[r2SCAN+rVV10] clean (0001) surface of ruthenium, surface Ru atom (bonded to H and 9 Ru; level with the adsorbate-free surface's top heavy atom; one of 4 alike) beside reacted SiH4 (split into SiH (on Ru) and 3 × H (on Ru)), adsorbed at a surface density of 0.99 × 10¹⁴ per cm² (remark: other products may be lower): bond length Ru-H = 1.95 Å, shortest bond length Ru-Ru = 2.57 Å, longest bond length Ru-Ru = 2.72 Å